Calculated properties

Task: estimate the r²SCAN+rVV10 result for a (3 1 1) slab of SiAs₄Se₈ [F4̄3m, no. 216] (As-terminated, with a half layer of Se and As beneath and, on the other side, terminated by a half layer of Se, with Si and 2 As beneath).
Answer: mean surface energy 0.30 J/m² and mean tensile surface stress averaged over directions 0.4 N/m

Q: What does r2SCAN give for the (110) surface of ε-FeSi [P213] (ending in Si over FeSi)?
A: The mean surface energy is 2.10 J/m² and the mean tensile surface stress averaged over directions is 1.9 N/m.